Hg2CdZnS4 [I-42m] was studied in r2SCAN+rVV10, where its formation energy per atom equals -0.53 eV atom⁻¹.

Within HSE06, Pb2Pa2O7 [Cmmm] is found to have a formation energy per atom of -2.78 eV atom⁻¹.

GaAlTe2 [P-6m2] was studied in r2SCAN+rVV10 (remark: without LO-TO splitting), where its ω_max(Γ) equals 438 cm⁻¹.

Within HSE06, Mo₂Te₃Se [P3m1, trigonal] is found to have a calculated electronic band gap of 0.99 eV.

Bi₄Ti₃Ca [Fmmm, orthorhombic] was studied in r2SCAN+rVV10, where its V/N equals 24.0 Å³/atom.

Within r2SCAN+rVV10, Ta₂KTe₄ [C2/m, monoclinic] is found to have a formation energy per atom of -0.61 eV atom⁻¹.

Within r2SCAN, GaFeGe [Fddd, orthorhombic] is found to have a shear modulus of 57 GPa and an elastic modulus (E) of 139 GPa.

Y4AgHg3 [I4/mmm] was studied in r2SCAN+rVV10, where its bulk modulus B equals 77 GPa.

Ti₅Al₂N₃ [R3̄m, rhombohedral] was studied in linear response in r2SCAN, where its λe-ph equals 0.44.

Zn₄MgTe₅ [I4̄, tetragonal] (temperature: 300, mass of: Mg, mass: 65.4) was studied in Boltzmann equation in r2SCAN+rVV10, with Mg's mass set to 65.4, where its share of κ_lat due to interband phonon tunnelling at 300 K (r2SCAN, Boltzmann equation, mass substitution on one element) equals 1.07 %, its Γ_4ph/Γ_total of heat-carrying phonons at 300 K (r2SCAN, BTE, mass of one element changed) equals 21.1 %, its Λ50 at 300 K (phonon BTE, r2SCAN, mass of one element changed) equals 388.1 nm, its κph,a (300 K, r2SCAN BTE, modified mass for one atomic species) equals 13.25 W/(m K), its phonon thermal conductivity along the b axis at T = 300 K from r²SCAN Boltzmann transport calculations with the mass of one atomic species modified equals 13.25 W/(m K) and its κL along c at 300 K (r2SCAN BTE, mass of one atomic species changed) equals 13.06 W/(m K).

Within r2SCAN, a (031)-oriented CoFeHo surface [Imma, orthorhombic] is found to have a surface energy per unit area of 1.79 J m⁻².

Within HSE06, W₁₇O₄₇ [P2/m, monoclinic] is found to have a formation energy per atom of -2.10 eV atom⁻¹.